Simulation summary

r2SCAN, from the optical spectrum gives Nb2Te [P4/nmm] a plasma energy of the free electrons of 2.40 eV.
r2SCAN, from the optical spectrum gives MnTbSi [P4/nmm] (wavelength: 633, thickness: 10) a plasma energy of the free electrons of 1.18 eV.
r2SCAN, from the optical spectrum gives TaSiAs [P4/nmm] a plasma energy of the free electrons of 2.85 eV.
r2SCAN, from the optical spectrum gives Al2NiY [Cmcm] a plasma energy of the free electrons of 3.93 eV.
r2SCAN, from the optical spectrum predicts that TiNbAlC [P-3m1] has a plasma energy of the free electrons of 3.25 eV.
r2SCAN, from the optical spectrum predicts that Zr4BaS8 [R-3m] has a plasma energy of the free electrons of 2.62 eV.
r2SCAN, from the optical spectrum gives NiSmSi3 [Cmmm] a plasma energy of the free electrons of 4.06 eV.
r2SCAN, from the optical spectrum predicts that CoFe2B2 [Cmmm] has a plasma energy of the free electrons of 5.25 eV.
r2SCAN, from the optical spectrum gives Au2ThSi2 [I4/mmm] a plasma energy of the free electrons of 4.26 eV.
r2SCAN, from the optical spectrum predicts that InPtGe [F-43m] has a plasma energy of the free electrons of 6.53 eV.
r2SCAN, from the optical spectrum predicts that Ni6Sc2C [P4/mmm] has a plasma energy of the free electrons of 2.81 eV.
r2SCAN+rVV10, from the optical spectrum predicts that TaYGe [P4/nmm] (wavelength: 800, thickness: 10) has a plasma energy of the free electrons of 3.71 eV.
r2SCAN, from the optical spectrum gives Pd3Ag5 [Cmmm] a plasma energy of the free electrons of 6.67 eV.
PBEsol, from the optical spectrum gives Ti3Si [P42/n] (wavelength: 633, thickness: 10) a plasma energy of the free electrons of 1.48 eV.
r2SCAN, from the optical spectrum gives Ta2BS [P63/mmc] a plasma energy of the free electrons of 5.24 eV.
r2SCAN+rVV10, from the optical spectrum predicts that Hf4UN6 [Cmcm] has a plasma energy of the free electrons of 2.20 eV.